DFT (r2SCAN) run on orthorhombic FeNi14Ru in Amm2, no. 38 finished: mean Bader basin volume (Fe) = 9.8 Å³, mean Bader basin volume (Ni) = 10.7 Å³, mean Bader basin volume (Ru) = 14.1 Å³
DFT (r2SCAN) run on D022 TaNi3 in I4/mmm finished: mean Bader basin volume (Ta) = 12.6 Å³, mean Bader basin volume (Ni) = 11.8 Å³
r²SCAN+rVV10 run on rhombohedral Na3Tl4AgI8 in R-3m, no. 166 finished: mean Bader basin volume (Na) = 10.2 Å³, mean Bader basin volume (Tl) = 33.3 Å³, mean Bader basin volume (Ag) = 22.2 Å³, mean Bader basin volume (I) = 49.5 Å³
DFT (r2SCAN) run on tetragonal Ca2Pd4GaSi3 in P-4m2, no. 115 finished: mean Bader basin volume (Ca) = 13.3 Å³, mean Bader basin volume (Pd) = 21.6 Å³, mean Bader basin volume (Ga) = 15.4 Å³, mean Bader basin volume (Si) = 16.3 Å³
DFT (r2SCAN) run on tetragonal AuIn2Ga2 in P4/mbm, no. 127 finished: mean Bader basin volume (Au) = 25.4 Å³, mean Bader basin volume (In) = 23.4 Å³, mean Bader basin volume (Ga) = 17.2 Å³
r²SCAN+U+rVV10 run on triclinic KIn2TiBr6 in P-1, no. 2 finished: mean Bader basin volume (K) = 22.0 Å³, mean Bader basin volume (In) = 35.1 Å³, mean Bader basin volume (Ti) = 10.3 Å³, mean Bader basin volume (Br) = 37.9 Å³
DFT (r2SCAN) run on Os3AlSi2 in P4/mmm finished: mean Bader basin volume (Os) = 18.9 Å³, mean Bader basin volume (Al) = 4.1 Å³, mean Bader basin volume (Si) = 8.3 Å³
DFT (r2SCAN) run on cubic Sr4ZnTi3O12 in Im-3m, no. 229 finished: mean Bader basin volume (Sr) = 15.7 Å³, mean Bader basin volume (Zn) = 7.6 Å³, mean Bader basin volume (Ti) = 6.6 Å³, mean Bader basin volume (O) = 12.6 Å³
DFT (r2SCAN) run on tetragonal Ni2Pd3Cu in P4/mmm, no. 123 finished: mean Bader basin volume (Ni) = 10.8 Å³, mean Bader basin volume (Pd) = 15.2 Å³, mean Bader basin volume (Cu) = 11.1 Å³
DFT (r2SCAN) run on tetragonal Sr2Rh4AuSb3 in P-4m2, no. 115 finished: mean Bader basin volume (Sr) = 18.4 Å³, mean Bader basin volume (Rh) = 21.6 Å³, mean Bader basin volume (Au) = 22.6 Å³, mean Bader basin volume (Sb) = 23.6 Å³
DFT (r2SCAN) run on hexagonal Hf6CoP2 in P-62m, no. 189 finished: mean Bader basin volume (Hf) = 16.2 Å³, mean Bader basin volume (Co) = 18.8 Å³, mean Bader basin volume (P) = 22.3 Å³
DFT (r2SCAN) run on tetragonal Zr2RhAu in P4/mmm, no. 123 finished: mean Bader basin volume (Zr) = 14.3 Å³, mean Bader basin volume (Rh) = 21.8 Å³, mean Bader basin volume (Au) = 24.4 Å³